DFT results

Crystal  Case  Functional  Remark  Oxygen-17 isotropic hyperfine coupling (HFC) [MHz]  ¹⁷O hyperfine coupling Axx (smallest-magnitude principal value) [MHz]  Intermediate-magnitude ¹⁷O A-tensor principal component [MHz]  Principal ¹⁷O HFCC (largest in magnitude) [MHz]
a-GaZnO (Ga:Zn = 2:1)  O atom (neighbours Ga at 1.86 Å (which has 3 O), Ga at 1.87 Å (4 O), Ga at 2.06 Å (5 O); 2.69 Å from the defect) at an O vacancy with one H 3.6 Å away (charge 0; as H on metal; the missing O was bonded to 2 Ga and 1 Zn; the metals nearest to the vacant site are Ga at 1.6 Å, Ga at 1.8 Å, Zn at 2.1 Å, Ga at 3.2 Å and Ga at 3.3 Å)  HSE06 on r2SCAN geometries  not checked against measurements; a learned potential made the glass; this form is never the stable one in HSE06  -48.8  -35.0  -35.7  -75.6
a-InGaZnO (In:Ga:Zn = 1:3:6)  O atom (neighbours Ga at 1.90 Å (which has 3 O), Zn at 1.97 Å (4 O), Zn at 2.09 Å (5 O), Zn at 2.20 Å (4 O); 2.43 Å from the defect) at an O vacancy with one H 2.3 Å away (charge 0; as H on metal; the missing O was bonded to 1 Ga and 2 Zn; the metals nearest to the vacant site are Ga at 1.7 Å, Zn at 1.8 Å, Zn at 2.2 Å, Zn at 2.6 Å and Ga at 3.2 Å)  HSE06 on r2SCAN geometries  not checked against measurements; a learned potential made the glass; this form is never the stable one in HSE06  -3.6  3.2  3.3  -17.1
a-InGaO (In:Ga = 1:2)  O atom (neighbours Ga at 1.88 Å (which has 4 O), Ga at 1.99 Å (4 O), In at 2.21 Å (4 O); 5.85 Å from the defect) at an O vacancy holding one H (charge 0; as H on metal; the missing O was bonded to 4 In; nearest metals In at 2.0 Å, In at 2.3 Å, In at 2.4 Å, Ga at 3.4 Å and Ga at 3.6 Å)  HSE06 on r2SCAN geometries  not checked against measurements; a learned potential made the glass; it may ionize in a larger cell; this form is never the stable one in HSE06  -123  -118  -119  -132
amorphous InGaZnO₄ with a low mass density of 4.75 g cm⁻³  O atom (neighbours In at 2.05 Å (which has 3 O), In at 2.05 Å (5 O), In at 2.08 Å (4 O); 4.12 Å from the defect) at an O vacancy holding one H (charge 0; as H on metal; the missing O was bonded to 2 In and 1 Zn; nearest metals In at 2.1 Å, Zn at 2.5 Å, In at 2.5 Å, Zn at 2.6 Å and Zn at 3.7 Å)  HSE06 on r2SCAN geometries  not checked against measurements; a learned potential made the glass; this form is never the stable one in HSE06  -59.4  -46.8  -47.3  -84.2
a-InGaZnO (In:Ga:Zn = 3:2:1)  O atom (neighbours Ga at 1.85 Å (which has 3 O), Ga at 1.92 Å (4 O), Zn at 2.48 Å (5 O), In at 2.49 Å (6 O); 2.53 Å from the defect) at an O vacancy with one H 3.4 Å away (charge 0; as H on metal; the missing O was bonded to 2 In and 2 Ga; the metals nearest to the vacant site are Ga at 1.9 Å, In at 2.0 Å, Zn at 2.2 Å, Ga at 2.9 Å and Zn at 3.7 Å)  LAK on r2SCAN geometries  not checked against measurements; a learned potential made the glass; this form is never the stable one in HSE06  -51.6  -39.9  -40.0  -74.8
a-GaZnO (Ga:Zn = 1:1)  O atom (neighbours Ga at 1.93 Å (which has 4 O), Zn at 1.99 Å (4 O), Ga at 2.06 Å (3 O), Ga at 2.19 Å (5 O); 3.43 Å from the defect) at an O vacancy holding one H (charge 0; as H on metal; the missing O was bonded to 2 Ga and 1 Zn; nearest metals Ga at 1.8 Å, Ga at 1.8 Å, Ga at 3.5 Å, Zn at 3.6 Å and Zn at 3.6 Å)  r2SCAN  not checked against measurements; a learned potential made the glass; this form is never the stable one in HSE06  -112  -97.0  -98.0  -141
a-InGaZnO (In:Ga:Zn = 5:1:6)  O atom (neighbours Zn at 1.99 Å (which has 4 O), Zn at 2.02 Å (4 O), In at 2.11 Å (3 O), In at 2.19 Å (6 O); 3.36 Å from the defect) at an O vacancy holding one H (charge 0; as H on metal; the missing O was bonded to 2 In and 2 Zn; nearest metals In at 1.7 Å, In at 2.1 Å, Zn at 2.5 Å, Zn at 2.7 Å and Zn at 2.9 Å)  r2SCAN  not checked against measurements; a learned potential made the glass; it may ionize in a larger cell; this form is never the stable one in HSE06  -41.2  -30.1  -30.3  -63.2
a-InGaZnO (In:Ga:Zn = 2:1:3)  O atom (neighbours Zn at 2.00 Å (which has 4 O), In at 2.07 Å (4 O), In at 2.28 Å (6 O), In at 2.37 Å (5 O); 3.18 Å from the defect) at an O vacancy with one H 2.9 Å away (charge 0; as H on metal; the missing O was bonded to 3 In; the metals nearest to the vacant site are In at 2.1 Å, In at 2.5 Å, In at 2.6 Å, Ga at 2.7 Å and Ga at 3.1 Å)  r2SCAN  not checked against measurements; a learned potential made the glass; the structure isn't a minimum in HSE06; it may ionize in a larger cell; this form is never the stable one in HSE06  -72.6  -64.2  -64.4  -89.3
a-InGaZnO (In:Ga:Zn = 3:1:1)  O atom (neighbours In at 2.15 Å (which has 6 O), In at 2.15 Å (5 O), In at 2.21 Å (6 O), In at 2.38 Å (4 O); 3.65 Å from the defect) at an O vacancy holding one H (charge 0; as H on metal; the missing O was bonded to 2 In and 2 Zn; nearest metals Zn at 1.9 Å, In at 2.3 Å, In at 2.3 Å, Zn at 2.5 Å and Zn at 3.1 Å)  LAK on r2SCAN geometries  not checked against measurements; a learned potential made the glass; it may ionize in a larger cell; this form is never the stable one in HSE06  -48.6  -43.3  -43.4  -59.1
a-GaZnO (Ga:Zn = 5:1)  O atom (neighbours Ga at 1.84 Å (which has 3 O), Ga at 1.87 Å (4 O), Ga at 1.94 Å (5 O); 2.93 Å from the defect) at an O vacancy with one H 2.5 Å away (charge 0; as H on metal; the missing O was bonded to 2 Ga and 1 Zn; the metals nearest to the vacant site are Ga at 1.7 Å, Ga at 1.8 Å, Zn at 2.4 Å, Ga at 2.9 Å and Ga at 3.1 Å)  LAK on r2SCAN geometries  not checked against measurements; a learned potential made the glass; this form is never the stable one in HSE06  -42.3  -31.1  -31.3  -64.5
amorphous In-Ga-Zn oxide (In:Ga:Zn = 3:1:2)  O atom (neighbours Zn at 1.98 Å (which has 4 O), Zn at 2.08 Å (4 O), In at 2.14 Å (3 O), In at 2.21 Å (6 O); 3.0 Å from the defect) at an O vacancy holding one H (charge 0; as H on metal; the missing O was bonded to 2 In and 1 Ga; nearest metals Ga at 1.8 Å, In at 2.4 Å, In at 2.5 Å, Ga at 3.1 Å and Zn at 3.2 Å)  LAK on r2SCAN geometries  not checked against measurements; a learned potential made the glass; it may ionize in a larger cell; this form is never the stable one in HSE06  -40.1  -31.4  -31.7  -57.2
a-InGaZnO (In:Ga:Zn = 10:1:1)  O atom (neighbours Ga at 1.93 Å (which has 4 O), In at 2.10 Å (4 O), In at 2.26 Å (5 O), In at 2.29 Å (4 O); 5.27 Å from the defect) at an O vacancy holding one H (charge 0; as H on metal; the missing O was bonded to 2 In and 1 Ga; nearest metals Ga at 2.1 Å, In at 2.4 Å, In at 2.8 Å, In at 3.2 Å and In at 3.5 Å)  r2SCAN  not checked against measurements; a learned potential made the glass; it may ionize in a larger cell; this form is never the stable one in HSE06  -97.0  -87.0  -88.0  -117
a-InGaO (In:Ga = 3:1)  O atom (neighbours In at 2.03 Å (which has 4 O), In at 2.18 Å (5 O), In at 2.20 Å (5 O); 2.93 Å from the defect) at an O vacancy (charge +1; the missing O was bonded to 2 In and 1 Ga; nearest metals Ga at 1.7 Å, In at 2.3 Å, In at 2.4 Å, In at 3.1 Å and Ga at 3.5 Å)  LAK on r2SCAN geometries  not checked against measurements; a learned potential made the glass; this form is never the stable one in HSE06  -37.3  -26.7  -27.0  -58.3
a-InGaZnO (In:Ga:Zn = 4:1:1)  O atom (neighbours Zn at 1.95 Å (which has 4 O), Zn at 1.99 Å (5 O), Zn at 2.13 Å (4 O), In at 2.14 Å (3 O); 3.32 Å from the defect) at an O vacancy with one H 4.2 Å away (charge 0; as H on metal; the missing O was bonded to 1 In and 2 Ga; the metals nearest to the vacant site are In at 1.9 Å, Zn at 2.0 Å, In at 2.4 Å, In at 2.5 Å and Ga at 3.4 Å)  LAK on r2SCAN geometries  not checked against measurements; a learned potential made the glass; the structure isn't a minimum in HSE06; this form is never the stable one in HSE06  -33.2  -22.4  -22.6  -54.5
a-InGaZnO (In:Ga:Zn = 1:1:4)  O atom (neighbours Ga at 1.85 Å (which has 4 O), Ga at 1.86 Å (3 O), Zn at 1.99 Å (5 O); 2.97 Å from the defect) at an O vacancy holding one H (charge 0; as H on metal; the missing O was bonded to 1 Ga and 2 Zn; nearest metals Zn at 1.7 Å, Ga at 1.8 Å, Zn at 2.1 Å, Zn at 3.1 Å and Zn at 3.2 Å)  r2SCAN  not checked against measurements; a learned potential made the glass; it may ionize in a larger cell; this form is never the stable one in HSE06  -56.3  -48.2  -48.3  -72.4
amorphous In-Ga-Zn oxide (In:Ga:Zn = 1:1:2)  O atom (neighbours Ga at 1.83 Å (which has 3 O), Zn at 1.95 Å (4 O), Zn at 2.09 Å (4 O), In at 2.39 Å (5 O); 2.63 Å from the defect) at an O vacancy with one H 4.0 Å away (charge 0; as H on metal; the missing O was bonded to 2 In and 2 Zn; the metals nearest to the vacant site are Ga at 1.8 Å, In at 2.0 Å, Zn at 2.1 Å, Zn at 2.8 Å and Zn at 3.3 Å)  HSE06 on r2SCAN geometries  not checked against measurements; a learned potential made the glass; this form is never the stable one in HSE06  -72.0  -51.0  -52.0  -112